First-principles data

Calculations on Co1 Ni1 Rh1 Ru1 [Pc] (2 + 2 superlattice) with DFT (PBEsol) yield a heat of formation of 0.10 eV per atom. Calculations on Mo1 S4 W1 [P-6m2] with PBE+D3(BJ) yield a heat of formation of -0.99 eV per atom. With MS2, we obtain for Br2 Cl1 Cs1 Sn1 [P4/mmm] (remark: doubtful: it includes the strain energy of another functional's geometry) a heat of formation of -1.40 eV per atom. With SevenNet-0 (machine-learned potential), we obtain for Al1 As1 B2 P2 [I-4m2] a heat of formation of -0.22 eV per atom.